Calculated properties

[transition-state theory on optB88-vdW//r²SCAN+rVV10] amorphous HfO2 with a surface F density of 6.7 nm⁻², reaction F* + aniline → NHPh* + HF, 1.19 nm² cell, gas at 10 Pa (remark: not checked against measurements; one patch of a glass that a learned potential made; the slab has a lower form): kB T² d ln k_des/dT for the gaseous product at 250 °C = 1.09 eV, log10 of the rate coefficient for desorption of the gaseous product in s⁻¹ at 250 °C = 5.5